## bulk fcc Cu without defects, (11-1) planes pulled apart along their normal at 0 K, in-plane lattice constrained, no shear, smallest repeat cell with slip ruled out, positive for tension
PBEsol results
axial stress at an applied strain of 0%: 0.1 GPa
axial stress at an applied strain of 3%: 7.4 GPa
axial stress at an applied strain of 6%: 13.2 GPa
axial stress at an applied strain of 9%: 17.8 GPa
axial stress at an applied strain of 12%: 21.2 GPa
axial stress at an applied strain of 15%: 23.6 GPa